Calculated properties

HSE06 predicts that Co4CuSe8 (F-43m) (remark: doubtful: it includes the strain energy of another functional's geometry) has a formation energy of -0.34 eV/atom.
GW (G₀W₀@PBE) gives C6H6BFO2 (P21/c) a calculated smallest direct gap of 6.423 eV.
HSE06 predicts that Fe7Al (I4/mmm) ((001) in-plane biaxial strain of +3.6%, no out-of-plane cell relaxation) has a density of states within about 0.2 eV of the Fermi level of 0.446 states/eV per atom, a spin polarisation near the Fermi level of -45.10 % and a largest spin moment on one atom of 2.973 μB.
Stillinger-Weber (force field) predicts that Cd3Hg3S4Te2 (P3m1) (remark: without LO-TO splitting) has a highest zone-center phonon of 363 cm-1.
HISS predicts that NbRu4Al3 (Cmmm) has a calculated band gap of 0.00 eV.
MACE-MPA-0 (machine-learned potential) gives Co3CuAl2 (P3m1) (under 3 GPa) a volume of 11.8 Å³/atom.
PET-MAD-S 1.6 (machine-learned potential) predicts that BaPbAl4Se4Te4 (C222) has a lowest optical phonon at the zone centre (negative if imaginary) of -42.59 cm⁻¹.
r2SCAN+rVV10 gives GeH3BrClF (Pnma) a volume of 19.1 Å³/atom.